DFT results

At the DFT (PBEsol) level, Sc3P2 (Pnma, #62) shows a net magnetization of 0.00 μ_B/atom.
At the r2SCAN meta-GGA level, trirutile magnesium bismuthate shows a net magnetization of 0.00 μ_B/atom.
According to r2SCAN+rVV10, CsVI3 (P63/mmc, #194) has a net magnetization of 0.00 μ_B/atom.
According to r2SCAN meta-GGA, Sc2ZrN3 (P-3m1, #164) has a net magnetization of 0.00 μ_B/atom.